First-principles data

## MgPb2S3 (P-3m1, #164)
rev-vdW-DF2 results
bulk modulus: 64 GPa

## LaLuCu2O2Te2 (P4mm)
PBEsol results
volume: 18.6 Å³ per atom

## Al3BSb4 (Pmm2)
LDA results
computed band gap: 0.26 eV

## Zn3Ca2SSe4 (R3m, #160)
LDA+U results
mean electron mass: 0.17 electron masses

## KSbO2 (C2/c, #15)
HSE06 results
mean distance from K to its 6 nearest neighbours: 2.903 Å

## TlMgRbF4 (I4mm, #107), -2.4% (001) biaxial strain
r2SCAN+D4 results
volume: 15.7 Å³ per atom

## CdCN2 (R-3m)
PBE0 results
computed band gap: 4.22 eV

## Ba2AgBr5 (C2/c, #15), same cell size and shape as AgPb2Br5
r2SCAN results
mean distance to the nearest neighbour: 2.939 Å
mean distance from the Ba site to its 8 nearest neighbours: 3.235 Å